Calculated properties

WP in P-6m2, No. 187 was studied in DFT (PBEsol), where its lattice constant a equals 3.210 Å, its lattice constant c equals 3.193 Å, its density equals 12.52 g/cm³, its mean distance to the nearest neighbour equals 2.446 Å and its shortest distance from W to another atom equals 2.446 Å. Experiment gives WP (Pnma) a density of 12.365 g/cm³ (X-ray).